DFT results

When the reaction RhCl(CO)2* + H* → Rh(CO)2* + HCl* on Si-terminated MnP-type RhSi(011) (axes b < a < c) precovered with 12.6 H per nm² (1.58 nm² cell) is calculated with r2SCAN+rVV10//rev-vdW-DF2 (remark: the same calculation in rev-vdW-DF2 missed its lab check on clean surfaces' barriers), the energy of the transition state less that on the clean surface, both relative to the gas is 1.63 eV.
We ran optB88-vdW//rev-vdW-DF2 on the reaction Rh(acac)(cod)* + O* → Rh(cyclo[CH2CH2CHCHCH2CHCHCH])(acac)* + OH* on Rh(111) precovered with 7.6 O per nm² (1.57 nm² cell, acac: acetylacetonate, cod: 1,5-cyclooctadiene) (remark: the same calculation in rev-vdW-DF2 missed its lab check on clean surfaces' barriers; the layer has a lower arrangement that the search missed; the layer rearranges into a higher form than its reference, and a lower one may exist; the search may have missed a lower arrangement of the layer; the clean surface's cell may differ in width; it binds differently on the clean surface) and found that its energy of the transition state less that on the clean surface, both relative to the gas is 1.73 eV.
When the reaction Cu(iPr-amd)* + H* → Cu* + HiPr-amd* on Al-terminated θ-CuAl2(001) precovered with 16.4 H per nm² (1.83 nm² cell, HiPr-amd: N,N'-diisopropylacetamidine, iPr-amd: N,N'-diisopropylacetamidinate) is calculated with r2SCAN+rVV10//rev-vdW-DF2 (remark: the same calculation in rev-vdW-DF2 missed its lab check on clean surfaces' barriers; the barrier may be too high, as the path starts above the reactants' lowest state; the surface itself rearranges; the layer rearranges into a higher form than its reference, and a lower one may exist; may include a further rebuilding of the surface; the clean surface's value is doubtful; the barrier may be too low, as DFT didn't follow the whole path; the clean surface's cell may differ in width), the energy of the transition state less that on the clean surface, both relative to the gas is 0.65 eV.
When the reaction MoO2(acac)2* → MoO2(CH3C(O)CHC(CH2)O)(acac)* + H* on Mo(321) precovered with 5.4 CH3 per nm² (1.67 nm² cell, acac: acetylacetonate) is calculated with optB88-vdW//rev-vdW-DF2 (remark: the same calculation in rev-vdW-DF2 missed its lab check on clean surfaces' barriers; a stray imaginary mode, so a lower structure may lie near; the layer rearranges into a higher form than its reference, and a lower one may exist; the search may have missed a lower arrangement of the layer; the clean surface was searched harder than the layer; it binds differently on the clean surface), the energy of the transition state less that on the clean surface, both relative to the gas is 2.22 eV.
We ran rev-vdW-DF2 on SiH2I2(ads) → SiHI2(ads) + H(ads) on Si-terminated tetragonal MoSi2(112), CO-precovered at 9.7 nm⁻² (1.24 nm² cell) (remark: this method missed its lab check on clean surfaces' barriers; the layer has a lower arrangement that the search missed; the surface itself rearranges; counts from the reactant's rearranged layer; the top may be too high, as its layer is in a higher form than the reactant's; may include a further rebuilding of the surface; the clean surface was searched harder than the layer; it binds differently on the clean surface) and found that its energy of the transition state less that on the clean surface, both relative to the gas is 3.50 eV.
We ran r2SCAN+rVV10//rev-vdW-DF2 on Ir(acac)3* -> Ir(CH3C(O)CC(CH3)O)(acac)2* + H* on Ir(111), Zn precoverage 15.5 per nm² (1.61 nm² cell, acac: acetylacetonate) (remark: the same calculation in rev-vdW-DF2 missed its lab check on clean surfaces' barriers; the barrier may be too high, as the path starts above the reactants' lowest state; it binds differently on the clean surface) and found that its energy of the transition state less that on the clean surface, both relative to the gas is 4.20 eV.
We ran RPBE//rev-vdW-DF2 on the reaction Co(acac)2* → Co(acac)* + acac* on Al/Co-terminated CoAl(110) precovered with 5.0 CH3 per nm² (1.6 nm² cell, acac: acetylacetonate) (remark: may include the slab's own magnetism; the layer rearranges into a higher form than its reference, and a lower one may exist; the clean surface was searched harder than the layer; getting through the layer probably has a higher barrier; only an estimate, as no saddle converged; it binds differently on the clean surface) and found that its energy of the transition state less that on the clean surface, both relative to the gas is 0.72 eV.
We ran rev-vdW-DF2 on the elementary step RhCl(CO)2* → RhCl(CO)* + CO* on RhAl(110) (Al/Rh termination) precovered with 5.9 CH3 per nm² (1.01 nm² cell) (remark: this method missed its lab check on clean surfaces' barriers) and found that its energy of the transition state less that on the clean surface, both relative to the gas is 0.83 eV.
We ran r2SCAN+rVV10//rev-vdW-DF2 on the reaction SiH3N(CH3)2* → N(CH3)2* + SiH3* on Co/Si-terminated CoSi(100) precovered with 8.5 Cl per nm² (1.17 nm² cell) (remark: the same calculation in rev-vdW-DF2 missed its lab check on clean surfaces' barriers; the surface itself rearranges; the layer rearranges into a higher form than its reference, and a lower one may exist; a lower path, on which other bonds change too, may exist; only an estimate, as no saddle converged; the slab's lower magnetic state isn't used; it binds differently on the clean surface) and found that its energy of the transition state less that on the clean surface, both relative to the gas is 4.30 eV.
We ran rev-vdW-DF2 on the elementary step *SiH3CH3 → *SiH2CH3 + *H on Si-terminated C54-TiSi2(111) in the presence of 1.7 preadsorbed C6H6 per nm² (1.82 nm² cell) (remark: this method missed its lab check on clean surfaces' barriers; it binds differently on the clean surface; the clean surface's cell may differ in width; the clean surface's value is doubtful) and found that its energy of the transition state less that on the clean surface, both relative to the gas is -0.01 eV.
We ran rev-vdW-DF2 on the reaction SiH3Cl* → SiH3* + Cl* on Si-terminated TaSi2(10-12) precovered with 6.5 I per nm² (1.53 nm² cell) (remark: this method missed its lab check on clean surfaces' barriers; the barrier may be far too high, as the path may not begin at the reactant's lowest pose; the surface itself rearranges; the search may have missed a lower arrangement of the layer; it binds differently on the clean surface) and found that its energy of the transition state less that on the clean surface, both relative to the gas is 2.19 eV.
When the reaction Ru(cymene)(chd)* + O* → Ru(chd)* + cyclo[C(CH(CH3)2)CHCHC(CH3)(O)CHCH]* on Ru(10-15) precovered with 5.9 O per nm² (1.69 nm² cell, chd: 1,3-cyclohexadiene, cymene: p-cymene) is calculated with rev-vdW-DF2 (remark: this method missed its lab check on clean surfaces' barriers; the layer rearranges into a higher form than its reference, and a lower one may exist; the search may have missed a lower arrangement of the layer; an earlier saddle may be higher; the clean surface's cell may differ in width), the energy of the transition state less that on the clean surface, both relative to the gas is 2.41 eV.
We ran optB88-vdW//rev-vdW-DF2 on the reaction NiCp(NO)* → Ni(NO)* + (Cp)* on Si-terminated NiSi2(111) precovered with 15.6 Ni per nm² (1.15 nm² cell) (remark: the same calculation in rev-vdW-DF2 missed its lab check on clean surfaces' barriers; the surface itself rearranges; the clean surface was searched harder than the layer; it binds differently on the clean surface) and found that its energy of the transition state less that on the clean surface, both relative to the gas is -0.45 eV.
We ran r2SCAN+rVV10//rev-vdW-DF2 on the reaction Al(CH3)2Cl* → Al(CH3)2* + Cl* on Al-terminated γ-TiAl(110) precovered with 7.3 Br per nm² (1.37 nm² cell) (remark: the same calculation in rev-vdW-DF2 missed its lab check on clean surfaces' barriers; the layer has a lower arrangement that the search missed; the surface itself rearranges; may include a further rebuilding of the surface; the slab's lower magnetic state isn't used; it binds differently on the clean surface) and found that its energy of the transition state less that on the clean surface, both relative to the gas is 0.56 eV.
We ran r2SCAN+rVV10//rev-vdW-DF2 on the reaction Si2H6* → SiH3SiH2* + H* on Si-terminated PtSi(011) (axes b < a < c) precovered with 3.8 CH2CHCH2 per nm² (1.58 nm² cell) (remark: the same calculation in rev-vdW-DF2 missed its lab check on clean surfaces' barriers; the saddle has no imaginary mode on a rigid slab; the barrier may be too low, as DFT didn't follow the whole path; it binds differently on the clean surface) and found that its energy of the transition state less that on the clean surface, both relative to the gas is 0.36 eV.
When the elementary step SiCl4(ads) → SiCl3(ads) + Cl(ads) on CH2CHCH2-precovered (2.9 nm⁻²) δ-Ni2Si(100) with Ni termination, indexed in the b < a < c setting (1.05 nm² cell) is calculated with rev-vdW-DF2 (remark: this method missed its lab check on clean surfaces' barriers; the layer rearranges into a higher form than its reference, and a lower one may exist; it binds differently on the clean surface; the clean surface's value is doubtful), the energy of the transition state less that on the clean surface, both relative to the gas is 1.03 eV.